Formula & Space group & Case & Theory & Remark & Result \\
\hline
Si(100)-(2×1), with one OH and one H on each dimer, and every OH on the same side of the row, after replacing 2.5 OH per nm² by F & - & 1.18 nm² cell & r2SCAN+rVV10 & this method missed its lab check on level shifts & highest occupied level of the slab's upper half (relative to vacuum) -5.64 eV; lowest unoccupied level of the slab's upper half (relative to vacuum) -4.31 eV \\
α-aluminum(III) oxide & R$\bar{3}$c, No. 167 & C substitutional on O, charge +3, spin 1/2, about C1 symmetry, nucleus: O with 4 Al at 1.85 to 1.97 Å, 2.52 Å from the atom with the most spin & HSE06 & - & net p spin on the atom (in its PAW sphere) 0.035 electrons \\
elementary step SiBr$_2$Cl* → SiBrCl* + Br* on the Si-terminated (210) surface of TiSi (cell with b < c < a) & - & - & harmonic transition-state theory on rev-vdW-DF2 & this method missed its lab check on barriers & log10 of the forward rate constant in s⁻¹ (200 °C) 11.8; log10 of the forward rate constant in s⁻¹ (300 °C) 12.0; log10 of the forward rate constant in s⁻¹ (400 °C) 12.1; log10 of the backward rate constant in s⁻¹ (300 °C, per site at unit coverages) 10.4 \\
gaseous SbBr2⁺ & - & singlet, cation of: antimony dibromide & ωB97X-D3(BJ) & - & harmonic wavenumber (mode 1 of 3 in ascending order) 101 cm-1; harmonic wavenumber (mode 2 of 3 in ascending order) 319 cm-1; harmonic wavenumber (mode 3 of 3 in ascending order) 319 cm-1 \\
Ni monomer on Ta(110) & - & - & transition-state theory on PBEsol with r2SCAN+rVV10's prefactor & the same calculation in r2SCAN+rVV10 missed its lab check on barriers & rate per path of hopping in the easiest direction (25 °C) 4700 s⁻¹; rate per path of hopping in the easiest direction (100 °C) 250000 s⁻¹; rate per path of hopping in the easiest direction (250 °C) 2.3e+07 s⁻¹; rate per path of hopping in the easiest direction (400 °C) 2.8e+08 s⁻¹ \\
pristine am-InGaZnO$_4$ surface & - & O atom (in C5HF6O2; bonded to C, and to In of the surface) of reacted hexafluoroacetylacetone (enol) (split into C5HF6O2 (on In and Zn) and H (on O)), at a coverage of 0.86/nm² & PBEsol ΔSCF on r2SCAN+rVV10 geometries & its lab check passed, but had no case like this; one small patch, and a learned potential made the glass; other products may be lower & core-level O 1s binding energy (from the vacuum level of the adsorbate-free surface, calibrated to one measured line) 538.10 eV; core-level O 1s binding-energy shift (relative to the substrate's own line) 2.01 eV \\
first saddle point on the reaction path for Al–O bond rupture by HCl in water-solvated Al(OH)$_2$(H$_2$O)-OAl(OH)$_2$(H$_2$O) (cluster model for Al$_2$O$_3$) & - & 3 further explicit waters, etchant at 1 mol/L, its parts already together, a path on which the metal first binds the new group; at this point: Al-Cl forms & B3LYP-D4/C-PCM & - & Al-O distance (bond to the leaving group) 1.814 Å; magnitude of the imaginary frequency 61 cm-1; Al-Cl distance (forming bond) 3.003 Å; angle between the forming bond and the bond to the leaving group 72 degrees \\
GaAs(110), with one OH on each top Ga and one H on each top As & - & etch step *Ga + *OH + HF(g) → *Ga-F + H2O(g) (HF turning OH into H2O), 1.35 nm² surface cell & r2SCAN+rVV10 & the surface is metastable, as it has a lower form & Bader charge of the reacting Ga atom at the transition state 1.14 e; Bader charge of the reacting O atom at the transition state -1.28 e; Bader charge of the reacting F atom at the transition state -0.81 e; Bader charge of the reacting H atom at the transition state 0.68 e \\